Simulation summary

tetragonal Lu<sub>2</sub>CoGa<sub>8</sub> in P4/mmm was studied in r²SCAN, where its CIE L* equals 84, its a* value equals 0.00, its b* value equals 1 and its C* value in CIELAB color space equals 1.
triclinic C<sub>20</sub>H<sub>32</sub>O<sub>2</sub>Si<sub>4</sub> in P-1 was studied in HSE06, where its calculated VBM–CBM gap equals 4.9 eV.
monoclinic Sc<sub>6</sub>Zn<sub>3</sub>Al in P2<sub>1</sub>/m was studied in r²SCAN, where its average volume per atom equals 20 Å3/atom.
TaW4Mo in P21/m was studied in r²SCAN, where its V<sub>zz</sub> at the Ta nucleus equals 2.40 ×10²¹ V/m², its Ta quadrupolar asymmetry parameter η<sub>Q</sub> equals 0.38, its magnitude of C<sub>Q</sub>(Ta) equals 184 MHz, its maximum tantalum nuclear quadrupole resonance (NQR) frequency equals 38.8 MHz, its V<sub>zz</sub> at the Mo nucleus equals 1.12 ×10²¹ V/m² and its Mo quadrupolar asymmetry parameter η<sub>Q</sub> equals 0.10.
CaRu3B2 in P6/mmm was studied in r²SCAN, where its absorptive part of the interband relative permittivity at 0.5 eV equals 55, its absorptive part of the interband relative permittivity at 0.75 eV equals 50, its absorptive part of the interband relative permittivity at 1 eV equals 49, its absorptive part of the interband relative permittivity at 1.25 eV equals 37, its absorptive part of the interband relative permittivity at 1.5 eV equals 16 and its absorptive part of the interband relative permittivity at 2 eV equals 9.1.
Within r2SCAN+rVV10, triclinic C<sub>12</sub>H<sub>24</sub>CdCl<sub>6</sub>N<sub>4</sub>O<sub>2</sub> in P-1 is found to have an effective hole mass along a direction 16° from the a axis of 9.9 m_e, a hole effective mass m<sub>h</sub>* at 23° to the [1−10] axis of 29 m_e and a m<sub>h</sub> at 15° to the (001) plane normal of 42 m_e.
Within r2SCAN+U+rVV10, trigonal KBiMnBr<sub>6</sub> in P-31c is found to have a conduction-band effective mass parallel to the ab plane of 1.6 m_e and an electron effective mass along the c axis of 7.7 m_e.
monoclinic Cs<sub>2</sub>KMn<sub>3</sub>F<sub>12</sub> in C2/c was studied in r2SCAN+U, where its hole effective density of states (Nv) at 300 K equals 1.8e+20 per cm³, its spacing between the uppermost valence band and the next one of like spin equals 0.00 eV and its magnitude of the VBM offset between spin channels equals 2.37 eV.
ZrTaZn6 in P4/mmm was studied in r²SCAN, where its absorptive part of the interband relative permittivity at 3 eV equals 12 and its absorptive part of the interband relative permittivity at 5 eV equals 13.
Within r²SCAN, LaPtAs in P63/mmc is found to have a La 5d PDOS at E<sub>F</sub> (states/eV/La atom) of 0.34, a La 4f PDOS at E<sub>F</sub> (states/eV/La atom) of 0.033, a Pt 5d PDOS at E<sub>F</sub> (states/eV/Pt atom) of 0.050, an As 4s PDOS at E<sub>F</sub> (states/eV/As atom) of 0.004 and an As 4p PDOS at E<sub>F</sub> (states/eV/As atom) of 0.085.
orthorhombic ZrAt<sub>2</sub>Br in Cmcm was studied in r2SCAN+rVV10, where its density of states at the Fermi energy equals 0.25 per eV per atom.
rhombohedral RbIn<sub>2</sub>NpCl<sub>6</sub> in R3 was studied in HSE06, where its calculated smallest valence-to-conduction band separation at the same k-point equals 3.61 eV.